Simulation summary

Compound  Case  Method  Remark  Result
β-Si3N4  Pd atom occupying a Si lattice site (Pd(Si)), net spin moment: 2 μB for charge -2, 1 μB for charge -3  HSE06  one vibration describes it poorly; such values missed their lab check  Huang–Rhys S of the final charge state -2 after a vertical transition at the geometry of charge state -3 60; effective phonon energy ħΩ in charge state -2, along the -2/-3 configuration coordinate 24 meV; Huang–Rhys S of the final charge state -3 after a vertical transition at the geometry of charge state -2 25; effective phonon energy ħΩ in charge state -3, along the -2/-3 configuration coordinate 26 meV; PL FWHM (0 K, electron capture, initial charge -2) 0.40 eV; FWHM at 0 K of the luminescence from hole capture by a centre of charge -3 0.49 eV
N(CH3)2 adsorbed on an aluminum-terminated γ-TiAl(110) slab  -  rev-vdW-DF2  -  Bader charge on the adsorbate (net) -0.94 e; ΔWF on adsorption, 1.37 nm² per adsorbate -0.36 eV; highest unscaled harmonic adsorbate frequency ω_max 3009 cm⁻¹